compound, space group, system, functional, remark, formation energy per atom [eV/atom], lab value
Fe-Co-Pd compound Fe2CoPd, "P-6m2, hexagonal", -, r2SCAN, doubtful: it includes the strain energy of another functional's geometry, 0.06, -
Ca2CN2H2, "P-3m1, trigonal", -, r2SCAN, -, -0.89, -
lithium cobalt silicide (LiCo2Si), "Fm-3m, cubic", -, PBEsol, doubtful, -0.46, -
lead gold zinc phosphide (Pb3Au2Zn2P4), "P-3m1, trigonal", -, OFR2, doubtful: it includes the strain energy of another functional's geometry, -0.09, -
calcium magnesium oxide (CaMgO4), "R-3, rhombohedral", P-1 atomic arrangement with 50% mixed pairs, HSE06, -, -1.84, -
RuNi6Pd2, Immm, -, PBEsol, doubtful, 0.08, -
gallium aluminum nitride (Ga2AlN3), "Cm, monoclinic", Cm atomic arrangement with 39% mixed pairs, PBEsol, -, -0.92, -
beta-MoB2, R-3m, -, PBEsol, -, -0.49, "MoB2 (hexagonal, P6/mmm): formation enthalpy = -96.2 kJ/mol (298 K)"
Cd4OTe3, P3m1, -, r2SCAN, -, -0.53, -
yttrium chromium boride (Y2Cr2B3), "C2/m, monoclinic", -, r2SCAN, -, -0.11, -
Rb3TaSe3Te, "Cmc21, orthorhombic", -, PET-OMat-S (machine-learned potential), -, -1.05, -
iridium aluminum boride (Ir3AlB), "R-3m, rhombohedral", -, PBEsol, -, -0.35, -